Simulation summary

formula & space group & case & theory & remark & result \\
\hline
Pt$_2$NiCoSe$_8$ & No. 1 & - & SOGGA & doubtful: it includes the strain energy of another functional's geometry & ΔE$_{mix}$ vs. P1 CoPtSe$_4$ and P1 NiPtSe$_4$ -3.711 meV atom⁻¹ \\
In$_2$Au$_2$Ni$_3$ (0001) & No. 166 & 20.0 Å thick film & rMS-RPBEl & doubtful: it includes the strain energy of another functional's geometry & surface energy 1.1 J m⁻² \\
SrPtAuSn2 & P4/nmm & (100) surface, 4.7 Å film & r2SCAN & - & surface energy 0.7 J m⁻² \\
AlAg$_4$Mg$_3$ & No. 139 & gold dopant on a magnesium site (14-fold site), with 6.67% gold & r2SCAN & - & a-axis length 4.588 Å; lattice parameter c 13.18 Å; mean distance between the dopant and its 14 nearest neighbours 3.028 Å; relative variation of the volume per atom -0.428 % \\